First-principles data

r²SCAN gives a (110)-oriented Sc2ZrN3 surface (No. 139) (remark: on (110), with the saddle 0.15 eV below the gas) an energy barrier for dissociating gaseous NH3 on the surface (r²SCAN) of 0.00 eV. r²SCAN predicts that a (01-12)-oriented Sc3SiTe2 surface (No. 164) (remark: on (01−12), with the saddle 0.04 eV below the gas) has an energy barrier for dissociating gaseous NH3 on the surface (r²SCAN) of 0.00 eV. r²SCAN gives a (0001)-oriented InZr3N2 surface (No. 194) (remark: on the Zr side of (0001), with the saddle 0.84 eV below the gas) an energy barrier for dissociating gaseous NH3 on the surface (r²SCAN) of 0.00 eV. r²SCAN predicts that a (001)-oriented Ta3Al surface (No. 63) (remark: on (001), with the saddle 0.37 eV below the gas) has an energy barrier for dissociating gaseous NH3 on the surface (r²SCAN) of 0.00 eV.